SiO₂ on Si₀.₅Ge₀.₅(001) with the in-plane lattice parameter of the Si₀.₅Ge₀.₅ fixed to that of Si, Si dangling bond (backed by two Si and one Ge, a centre of the Pb family) with B in place of the Si near the interface, 0.9 Å deep in Si₀.₅Ge₀.₅, measured from interface 1 | r2SCAN (remark: one site in one model; the same calculation in HSE06 missed its lab check) | trap energy E_T − E_V for the 0/-1 transition, with respect to the Si₀.₅Ge₀.₅ valence band 0.37 eV